Computed values

| Compound | Space group | Method | Remark | Result |
|---|---|---|---|---|
| 1M-K₃Co(CN)₆ | - | r2SCAN | - | 2p-projected electron count per N site in the occupied bands 3.7; centre of gravity of the occupied N 2p states with respect to the top of the valence band -1.94 eV |
| Li2Sn3(P2O7)2 | P-1 | r2SCAN | - | NN P–O separation 1.51 Å; NN Li–O separation 1.94 Å; NN Sn–O separation 2.12 Å |
| Tm₂Te₃ | Fddd, orthorhombic | r2SCAN+rVV10 | 4f levels left out | calculated lowest direct bandgap 0.81 eV; calculated Eg (with SOC) 0.48 eV; calculated smallest direct gap including spin–orbit coupling (SOC) 0.48 eV |
| SrCu2Al2 | I4/mmm | r2SCAN | - | C11 118 GPa; C12 32.1 GPa; C13 49.6 GPa; C33 92.2 GPa; C44 48.3 GPa; C66 28.5 GPa |
| MnPdSb₆ | C2/m, monoclinic | r2SCAN+rVV10 | - | volume per atom 26 Å3/atom |
| Ti₂Pd₉Ag | P4/mmm, tetragonal | r2SCAN | - | real part of the dielectric function at 633 nm -7.1; dielectric loss factor ε″ at 633 nm wavelength 37 |
| YCu₈Zn₃ | P3m1, trigonal | r2SCAN | - | volume per atom 14 Å3/atom |
| Zr4TiAl3 | Pmma | r2SCAN | - | NN Zr–Al separation 2.93 Å; NN Zr–Ti separation 2.99 Å |
| Ba₂ScNbS₆ | R3̄m, rhombohedral | r2SCAN | - | ρ_calc 4.09 g/cc |
| C19H13Cl2NO2S | P-1 | r2SCAN+rVV10 | - | ΔEf -0.1 eV per atom |
| Ba₄AuZn | P4/mmm, tetragonal | r2SCAN+rVV10 | - | density of states at the Fermi energy including spin-orbit interaction 0.96 per eV per atom |
| MnMoS4 | Cmm2 | HSE06 | - | calculated lowest direct bandgap 0.72 eV |